First-principles data

r²SCAN run on orthorhombic Mg3Ga8Al3 (Immm, orthorhombic) finished: unscreened free-electron (Drude) plasma energy = 6.78 eV, lowest of the three principal unscreened plasma energies = 6.34 eV, energy of the lowest-lying plasmon = 14.01 eV, localized surface plasmon resonance quality factor −ε1/ε2 at 633 nm = 0.74, solar absorptivity of the opaque material = 21 %, luminous transmittance of a 10 nm thick film = 9 %